Computed values

Q: What does PBEsol with a finer k-mesh on r²SCAN+rVV10 geometries give for a short-circuited Pt(111)/Hf0.5Zr0.5O2(111)/Pt(111) capacitor with the film in the ferroelectric Pca2_1 phase (6 cation planes thick, ordered alloy, fcc Pt strained to fit the film, abrupt single-domain model, polarization counted from cubic fluorite, with Al in place of all the outermost cations and 1/2 O removed for each outermost cation at its top interface) (remark: not checked against measurements; an electrode reconstructed; an energy is sensitive to the k-mesh)?
A: The energy difference between the two polarisation directions (upward minus downward) is 0.15 J m⁻².

Q: What does PBEsol with a finer k-mesh on r²SCAN+rVV10 geometries give for a wurtzite Al0.67Sc0.33N(0001) film sandwiched between two Pt(111) electrodes under short-circuit boundary conditions (8 cation planes thick, ordered alloy with zigzag chains of the rarer cation, fcc Pt strained to fit the film, abrupt single-domain model, with Ga in place of all the outermost cations at its top interface) (remark: not checked against measurements)?
A: The energy difference between the two polarisation directions (upward minus downward) is -0.53 J m⁻².

Task: estimate the PBEsol with a finer k-mesh on r²SCAN+rVV10 geometries result for a ferroelectric o-phase (Pca21) ZrO2 (111) layer between two grounded Ru (0001) contacts (6 cation planes thick, hcp Ru strained to fit the film, abrupt single-domain model, polarization counted from cubic fluorite, with 1/2 H added for each outermost cation at its top interface) (remark: not checked against measurements).
Answer: energy difference between the two polarisation directions (upward minus downward) -0.17 J m⁻²